Calculated properties

Q: What does optB86b-vdW give for Mg2CoAl3 (P63/mmc)?
A: The calculated energy gap is 0.0 eV.

Q: What does r2SCAN give for MgGaAlSe2STe (P1) (remark: doubtful)?
A: The hole effective mass m_h* harmonically averaged over directions is 1.085 m₀.

Task: estimate the r2SCAN+D3(BJ)-ATM result for LiBSe2 (I-42d) (remark: without LO-TO splitting).
Answer: highest phonon wavenumber at q = 0 (without LO–TO splitting) 613 cm-1

Task: estimate the PET-OMat-S (machine-learned potential) result for FeGeF6 (R-3) (remark: without LO-TO splitting).
Answer: highest phonon wavenumber at q = 0 (without LO–TO splitting) 601 cm-1